Computed values

Calculations on dissociation of adsorbed AlH2(CH3) into adsorbed AlH2 and CH3 on the Al-terminated (110) surface of D0₂₃ ZrAl3 with RPBE//rev-vdW-DF2 (remark: this method puts whole depositions too far uphill) yield a reaction energy at infinite separation of the adsorbed species of 0.56 eV. Calculations on dissociation of adsorbed N(CH3)2 into CH3NCH2* and H* on Si-terminated Mo5Si3(110) with RPBE//rev-vdW-DF2 (remark: not checked against measurements) yield a reaction energy at infinite separation of the adsorbed species of -0.11 eV. With rev-vdW-DF2//r2SCAN+rVV10, we obtain for the ligand transfer Cl* + HCOOH → HCOO* + HCl, which hands HCOO to a top Hf atom (originally bonded to 4 O and 3 Cl) on Cl-terminated m-HfO2(-111) (9.2 Cl nm⁻²) (1.31 nm² surface cell) (remark: not checked against measurements; a far lower form of the product probably exists; includes the strain of a crowded layer; the product has a lower form) an E_rxn, isolated reactants to isolated products of 0.23 eV. Calculations on SiF3CH3* → SiF2CH3* + F* on the Ni/Si-terminated NiSi(010) surface (lattice parameters b < a < c) with r2SCAN+rVV10//rev-vdW-DF2 (remark: not checked against measurements) yield a reaction energy at infinite separation of the adsorbed species of -0.77 eV. With r2SCAN+rVV10//rev-vdW-DF2, we obtain for the reaction N2H4* → NH2NH* + H* on Ru(0001) precovered with 2.9 tmm per nm² (1.02 nm² cell, tmm: trimethylenemethane) (remark: not checked against measurements) a reaction energy at infinite separation of the adsorbed species of -0.64 eV. Calculations on the etch step (*Ge)GeI3 → *GeI + GeI2(g) (GeI2 leaving; once the site has reacted with 2 HI) on Ge(111) with every top Ge atom bearing a single H (1.25 nm² surface cell) with rev-vdW-DF2//r2SCAN+rVV10 (remark: r2SCAN+rVV10 missed its lab check on desorption) yield a reaction energy to the separated products of 0.63 eV and a ΔE_des of the gaseous product of 0.52 eV. With rev-vdW-DF2//r2SCAN+rVV10, we obtain for the reaction Cl* + SiMe3* → SiMe3Cl (ligand's removal by a reducing agent's fragment; following SiMe3Cl → SiMe3* + Cl*; the grafted Si is bonded to three Ta of the surface) on Ta(110) clean surface (1.23 nm² surface cell) (remark: not checked against measurements) a reaction energy to the separated products of 2.49 eV. With RPBE//rev-vdW-DF2, we obtain for the elementary step Hf(CH3)* + * → Hf* + CH3* on HfN(100) (Hf/N termination) (remark: this method puts whole depositions too far uphill) a reaction energy at infinite separation of the adsorbed species of 0.47 eV. Calculations on the ligand transfer F* + AlCl(CH3)2 → CH3* + AlFCl(CH3), which hands CH3 to a top Y atom (originally bonded to 3 O and 3 F) on fluorinated Y2O3(111) surface of the bixbyite phase at a F coverage of 3.1 nm⁻² (1.94 nm² surface cell) with r2SCAN+rVV10 (remark: not checked against measurements; the ligand ends on another atom) yield an E_rxn, isolated reactants to isolated products of 0.92 eV. With RPBE//rev-vdW-DF2, we obtain for the reaction Al(CH3CH(CH2)CH3)I* → AlI* + CH3CH(CH2)CH3* on Al/Cu-terminated θ-CuAl2(101) (remark: this method puts whole depositions too far uphill) a reaction energy at infinite separation of the adsorbed species of -0.05 eV. With r2SCAN+rVV10//rev-vdW-DF2, we obtain for CH2N(a) → HCN(a) + H(a) on Ti5Si3(0001)-Si/Ti (remark: not checked against measurements; run without spin, with rev-vdW-DF2's change with spin added; the program warned about an electronic state) a reaction energy at infinite separation of the adsorbed species of -1.76 eV. With optB88-vdW//rev-vdW-DF2, we obtain for the MoSi2(10-11) surface reaction SiH3CH3* → SiH2CH3* + H* (hexagonal crystal structure, Si-terminated slab) (remark: not checked against measurements) a reaction energy at infinite separation of the adsorbed species of -0.87 eV. With ωB97M-V//r2SCAN+rVV10, we obtain for the reaction O-H* + O-TaCl4* → (O)2TaCl3* + HCl (later ligand exchange; following O-H* + TaCl5 → O-TaCl4* + HCl; the grafted Ta is bonded to one O and two OH of the surface) on hydroxylated α-Al2O3(0001), with 15.3 bridging OH per nm² (1.37 nm² cell) (remark: not checked against measurements) a reaction energy to the separated products of 0.79 eV, a ΔE_rxn (separated products, best site found) of 0.59 eV, a reaction energy to the adsorbed products, before desorption of 0.45 eV and an energy of desorption of the gaseous product of 0.34 eV. Calculations on the reaction Al(acac)Cl* → Al(acac)* + Cl* on Al/Cu-terminated η2-CuAl(001) (axes b < c < a) (acac: acetylacetonate) with RPBE//rev-vdW-DF2 (remark: this method puts whole depositions too far uphill) yield a reaction energy at infinite separation of the adsorbed species of 0.64 eV. Calculations on the formation of CH2* and N* from adsorbed CH2N on (010)-oriented ScSi with Sc/Si surface termination (Miller indices for c < a < b) with r2SCAN+rVV10//rev-vdW-DF2 (remark: not checked against measurements) yield a reaction energy at infinite separation of the adsorbed species of 0.15 eV. With rev-vdW-DF2, we obtain for dissociation of adsorbed CH3CH(CH3)N into CH3C(CH3)N* and H* on Al-terminated Ni2Al3(10-11) (remark: not checked against measurements) a reaction energy at infinite separation of the adsorbed species of 0.11 eV. With optB88-vdW//rev-vdW-DF2, we obtain for the reaction Al(N(CH3)2)3* → Al(N(CH3)2)2* + N(CH3)2* on Al-terminated NiAl(100) (remark: this method puts whole depositions too far uphill) a reaction energy at infinite separation of the adsorbed species of -0.26 eV. Calculations on the reaction cyclo[CH2CH2CH2CHCH]* → cyclo[CH2CH2CHCHCH]* + H* on Rh(100) with r2SCAN+rVV10//rev-vdW-DF2 (remark: not checked against measurements) yield a reaction energy at infinite separation of the adsorbed species of -0.42 eV. Calculations on the HCOOH* → CHOH* + O* step on the (111) facet of Ir precovered with 1.9 hfac per nm² (1.61 nm² cell, hfac: hexafluoroacetylacetonate) with optB88-vdW//rev-vdW-DF2 (remark: not checked against measurements) yield a reaction energy at infinite separation of the adsorbed species of 0.30 eV. Calculations on the reaction CH3C(C)C(C)CH3* → 2 CH3CC* on Ru/Si-terminated CsCl-type RuSi(110) precovered with 14.4 Si per nm² (surface cell area 0.97 nm²) with optB88-vdW//rev-vdW-DF2 (remark: not checked against measurements; the surface itself rearranges; the layer rearranges into a higher form than its reference, and a lower one may exist) yield a reaction energy at infinite separation of the adsorbed species of 1.38 eV. With optB88-vdW//rev-vdW-DF2, we obtain for the reaction SiH4* → SiH3* + H* on Co/Si-terminated CoSi(100) precovered with 1.9 (Cp) per nm² (1.56 nm² cell) (remark: not checked against measurements) a reaction energy at infinite separation of the adsorbed species of -0.28 eV. With RPBE//rev-vdW-DF2, we obtain for the reaction SiH2Cl2* → SiH2Cl* + Cl* on Si-terminated CoSi2(111) precovered with 0.7 iPr-dad per nm² (1.49 nm² cell, iPr-dad: 1,4-diisopropyl-1,4-diazabutadiene) (remark: not checked against measurements) a reaction energy at infinite separation of the adsorbed species of -0.61 eV. With HSE06-D3(BJ)//r2SCAN+rVV10, we obtain for the etch step (*O)Si(OH)3 + H2O(g) + H2O(g) → *OH + H2O(g) + Si(OH)4(g) (H2O breaking the last Si-O back bond, with a second H2O as the proton's relay; once the site has reacted with 2 H2O) on α-SiO2 (quartz) (10-10) with 7.6 vicinal Si–OH per nm² (1.31 nm² surface cell) (remark: not checked against measurements; other bonds change too) an E(separated products) − E(separated reactants) of 0.99 eV and an energy of reaction from infinitely separated reactants to surface-bound products prior to desorption of -0.81 eV. With optB88-vdW//rev-vdW-DF2, we obtain for CH3C(C)C(C)CH2(a) → CH2C(C)C(C)CH2(a) + H(a) on RuAl(110)-Al/Ru (remark: not checked against measurements) a reaction energy at infinite separation of the adsorbed species of -0.08 eV.